{"formula": "niobium palladium silicide (Nb2PdSi2)", "sg": "Immm", "case": "uniaxial strain ε = -1.5% along [100]", "xc": "PBEsol+DMFT", "largest paramagnetic-state d-shell local moment at long times [μ_B]": 0.051, "max. d-shell μ_inst [μ_B]": 1.734, "mass enhancement factor": 1.091}
{"formula": "SrPbFeBiO6", "sg": "F-43m", "xc": "PBEsol+DMFT", "remark": "not the ground state; doubtful: the result may owe much to the strain of another method's geometry", "largest paramagnetic-state d-shell local moment at long times [μ_B]": 3.310, "max. d-shell μ_inst [μ_B]": 3.520}
{"formula": "zirconium titanium tungsten silicide (ZrTiWSi6)", "sg": "P2", "xc": "PBEsol+DMFT", "largest paramagnetic-state d-shell local moment at long times [μ_B]": 0.062, "max. d-shell μ_inst [μ_B]": 1.628, "mass enhancement factor": 1.041}
{"formula": "intermetallic ZrV4W", "sg": "F-43m", "xc": "PBEsol+DMFT", "largest paramagnetic-state d-shell local moment at long times [μ_B]": 0.240, "max. d-shell μ_inst [μ_B]": 1.884, "mass enhancement factor": 1.200}
{"formula": "intermetallic Ni2AgAl3", "sg": "P2/m", "xc": "PBEsol+DMFT", "largest paramagnetic-state d-shell local moment at long times [μ_B]": 0.034, "max. d-shell μ_inst [μ_B]": 0.927, "mass enhancement factor": 1.112}
{"formula": "2H-NbS2", "sg": "P63/mmc", "case": "+3% uniaxial strain along [11-20]", "xc": "PBEsol+DMFT", "largest paramagnetic-state d-shell local moment at long times [μ_B]": 0.253, "max. d-shell μ_inst [μ_B]": 1.691, "mass enhancement factor": 1.178}
{"formula": "TiPt2S2Se4", "sg": "P3m1", "case": "at 4 gigapascals", "xc": "PBEsol+DMFT", "largest paramagnetic-state d-shell local moment at long times [μ_B]": 0.139, "max. d-shell μ_inst [μ_B]": 1.462, "mass enhancement factor": 1.121}
{"formula": "MoPt", "sg": "Pmma", "xc": "PBEsol+DMFT", "largest paramagnetic-state d-shell local moment at long times [μ_B]": 0.046, "max. d-shell μ_inst [μ_B]": 1.754, "mass enhancement factor": 1.084}